Computed values

[HSE06 hybrid DFT] MnFe4B2P (Fmmm), Re substituting for Mn, 1 in 4: electronic density of states near the Fermi level (within about 0.4 eV) = 0.319 states/eV per atom, spin polarisation in the vicinity of the Fermi level = -23.29 %, total spin moment per cell = 47.18 μB, maximum site-projected spin moment = 3.080 μB